{"compound": "glassy GeSe₂", "system": "one Xe atom", "method": "r²SCAN+rVV10", "remark": "not checked against measurements; a learned potential made the glass; in some cells counted from a lower form of the glass", "solution energy at the lowest site (from the free gas, negative if bound, median over 5 cells) [eV]": -0.17, "solution energy at the lowest site with zero-point energy (from the free gas, negative if bound, median over 5 cells) [eV]": -0.16}
{"compound": "amorphous Al2O3", "system": "one triplet O2 molecule", "method": "rev-vdW-DF2 on r²SCAN+rVV10 geometries", "remark": "not checked against measurements; a learned potential made the glass; the search can miss sites where the gas takes an electron or reacts", "solution energy at the lowest site (from the free gas, negative if bound, median over 5 cells) [eV]": 0.64}